First-principles data

ωB97M-V/C-PCM//B3LYP-D4 run on splitting of the Si–Si bond of the SiGe model cluster Si(OH)3-Si(GeH3)3 on reaction with the F⁻ anion under aqueous conditions, microsolvated by 3 extra waters, 1 mol/L etchant, associative route (remark: this method missed its lab check; the change with temperature is unreliable) finished: base-10 logarithm of the per-bond Eyring rate in s⁻¹ at 80 °C and an etchant concentration of 1 mol L⁻¹ = 5.1
ωB97M-V/C-PCM//B3LYP-D4 run on the aqueous cleavage of the Si-O bond of SiF-O at a corner of the cube Si8O12, whose other corners bear H (a cluster model of SiO2) by HF with H3O⁺, 3 further explicit waters, etchant at 1 mol/L, its parts already together, associative path (remark: this method missed its lab check; the change with temperature is unreliable) finished: log10 of the per-bond transition state theory rate in s⁻¹ at 80 °C with 1 M preformed etchant complex = -2.0
r2SCAN-D4/SMD//B3LYP-D4 run on aqueous Si-O bond breaking by two HF etchant molecules in the Si(CH3)2(OH)-OSiH3 cluster model of low-k carbon-doped oxide, associative mechanism, 3 additional explicit waters, preformed etchant complex at 1 mol/L (remark: this method missed its lab check; the change with temperature is unreliable) finished: log10 of the per-bond transition state theory rate in s⁻¹ at 80 °C with 1 M preformed etchant complex = 0.8
LC-ωPBE-D3(BJ)/SMD//B3LYP-D4 run on aqueous cleavage of the Si-O bond of Si(OSiH3)2(O⁻)-OSiH3 (a cluster model of SiO2 in an alkali) by OH⁻, microsolvated by 3 extra waters, 1 mol/L etchant, associative route (remark: this method missed its lab check; the change with temperature is unreliable; continuum solvation is poor at so high a charge) finished: base-10 logarithm of the per-bond Eyring rate in s⁻¹ at 80 °C and an etchant concentration of 1 mol L⁻¹ = -1.0
LC-ωPBE-D3(BJ)/SMD//B3LYP-D4 run on cleavage of the Si–Ge bond by aqueous NH2O⁻ in the Si(GeH3)2(OH)-GeH3 cluster model of SiGe, microsolvated by 3 extra waters, 1 mol/L etchant, associative route (remark: this method missed its lab check; the change with temperature is unreliable; ωB97M-V's barriers for Ge and SiGe are far above those from measured etch rates) finished: base-10 logarithm of the per-bond Eyring rate in s⁻¹ at 80 °C and an etchant concentration of 1 mol L⁻¹ = 6.1
r2SCAN-D4/SMD//B3LYP-D4 run on H2O2 oxidation of the Si-Si bond in Si(OH)3-Si(OH)3, a cluster model of silicon, in water, microsolvated by 3 additional H2O, c(etchant) = 1 mol/L, oxidation in multiple steps (remark: this method missed its lab check; the change with temperature is unreliable) finished: base-10 logarithm of the per-bond Eyring rate in s⁻¹ at 80 °C and an etchant concentration of 1 mol L⁻¹ = 2.3
r2SCAN-D4/SMD//B3LYP-D4 run on aqueous-phase scission of the silicon–oxygen bond in SiF3-OSiH3 (a molecular model for SiO2) by H3PO4, microsolvated with 1 extra H2O, 1 mol·L⁻¹ etchant, associative (via adduct) (remark: this method missed its lab check; the change with temperature is unreliable) finished: base-10 logarithm of the per-bond Eyring rate in s⁻¹ at 80 °C and an etchant concentration of 1 mol L⁻¹ = 3.0, base-10 logarithm of the per-bond Eyring rate in s⁻¹ at 160 °C and an etchant concentration of 1 mol L⁻¹ = 3.0
PBE0-D3(BJ)/SMD//B3LYP-D4 run on the aqueous cleavage of the Si-O bond of SiH3-OH by water (helped by H3PO4), 3 further explicit waters, etchant at 1 mol/L, associative path (remark: this method missed its lab check; the change with temperature is unreliable) finished: base-10 logarithm of the per-bond Eyring rate in s⁻¹ at 80 °C and an etchant concentration of 1 mol L⁻¹ = 3.7, base-10 logarithm of the per-bond Eyring rate in s⁻¹ at 160 °C and an etchant concentration of 1 mol L⁻¹ = 3.9
r2SCAN-D4/SMD//B3LYP-D4 run on the aqueous cleavage of the Si-Si bond of Si(OH)-Si at a corner of a ten-atom cage cut from silicon and capped with H, as on a (111) face (a cluster model of silicon) by F⁻ with NH4⁺, 3 further explicit waters, etchant at 1 mol/L, its parts already together, associative path (remark: this method missed its lab check; the change with temperature is unreliable) finished: log10 of the per-bond transition state theory rate in s⁻¹ at 80 °C with 1 M preformed etchant complex = 1.7
ωB97M-V/C-PCM//B3LYP-D4 run on cleavage of the Al–O bond by aqueous H2PO4⁻ in the Al(OH)2(H2O)-OAl(OH)2(H2O) cluster model of Al2O3, 3 additional explicit water molecules, 1 M etchant, pathway in which the metal first binds the incoming group (remark: this method missed its lab check; the change with temperature is unreliable; the metal has fewer neighbors than in many solids, so may react far more easily than its film; the metal may hold too few waters; ωB97M-V's barriers on metals are below measured ones; forms with a further bridge, which can be much lower, were left out) finished: base-10 logarithm of the per-bond Eyring rate in s⁻¹ at 80 °C and an etchant concentration of 1 mol L⁻¹ = 7.6, base-10 logarithm of the per-bond Eyring rate in s⁻¹ at 160 °C and an etchant concentration of 1 mol L⁻¹ = 8.6
PBE0-D3(BJ)/SMD//B3LYP-D4 run on Si–N bond cleavage by aqueous HF2⁻ in the silicon nitride cluster model SiF3-NHSiH3, microsolvated by 6 extra waters, 1 mol/L etchant, associative route (remark: this method missed its lab check; the change with temperature is unreliable; rough, as its top isn't a saddle; ωB97M-V's Si-N barriers are far below those from measured etch rates) finished: base-10 logarithm of the per-bond Eyring rate in s⁻¹ at 80 °C and an etchant concentration of 1 mol L⁻¹ = 6.9
PBE0-D3(BJ)/SMD//B3LYP-D4 run on H3O⁺-assisted Si–O bond cleavage by H3PO4 in the low-k organosilicate cluster model Si(CH3)(OH)2-OSiH3 in aqueous solution, associative mechanism, 3 additional explicit waters, preformed etchant complex at 1 mol/L (remark: this method missed its lab check; the change with temperature is unreliable) finished: log10 of the per-bond transition state theory rate in s⁻¹ at 80 °C with 1 M preformed etchant complex = -0.7, log10 of the per-bond transition state theory rate in s⁻¹ at 160 °C with 1 M preformed etchant complex = -0.4